Computed values

At the MACE-MPA-0 (machine-learned potential) level, ordered Na<sub>0.5</sub>Li<sub>0.5</sub>Ta<sub>0.5</sub>Nb<sub>0.5</sub>O<sub>3</sub> [C2, No. 5] (remark: doubtful: the cell and its end members may not have kept one structure) shows a ΔE<sub>mix</sub> vs. C2 Li<sub>2</sub>TaNbO<sub>6</sub> and C2 Na<sub>2</sub>TaNbO<sub>6</sub> of -2.690 meV per atom.